DFT results

We ran PBEsol ΔSCF on r2SCAN+rVV10 geometries on a surface Zr atom (bonded to 6 O, and to Cl of the adsorbate; 1.1 Å below the adsorbate-free surface's top heavy atom) beside the adsorbed product of the step O-H* + AlMe2Cl → O-AlMeCl* + CH4 on hydroxylated monoclinic ZrO2(001), with 7.5 bridging OH per nm² (coverage 0.93 per nm²) (remark: its lab check passed, but had no case like this; the product may have lower forms; less sure for a transition metal in a compound) and found that its Zr 3d5/2 chemical shift referenced to the substrate's own Zr 3d5/2 line is 0.01 eV.